Computed values

A surface Zr atom (bonded to 7 O, and to O of the adsorbate; 1.2 Å below the adsorbate-free surface's top heavy atom) beside intact adsorbed tricarbonyl(1,3-cyclohexadiene)ruthenium on hydroxylated (-111) face of monoclinic-phase ZrO2 bearing 4.5 bridging OH groups per square nanometer (coverage = 0.75/nm2) was studied in r2SCAN+rVV10, where its shortest bond length Zr-O equals 2.09 Å, its longest bond length Zr-O equals 2.43 Å and its bond length Zr-O (to the adsorbate) equals 2.69 Å.